DFT results

[r2SCAN+rVV10] surface obtained from clean α-Al2O3(1-102) by exchanging 1.6 O/nm² for 2 Br apiece, 1.22 nm^2 surface supercell (remark: a rebuilt layer, which a real surface needn't reach): shift of the vacuum level from the unmodified surface (against the potential deep in the slab) = 0.79 eV